[r2SCAN] C_Si at the NiSi(010)/Si(001) interface, 1.69×10¹⁴ cm⁻² (remark: another sort of site lies lower; an idealized interface; this method failed its lab check): electron injection barrier at the contact = 0.52 eV, Φ_Bp = 0.26 eV
[r2SCAN with HSE06 band edges] interface between RuB₂ and AlGaSb₂(110) (remark: this method failed its lab check): electron barrier height = 0.52 eV, hole barrier height = 0.33 eV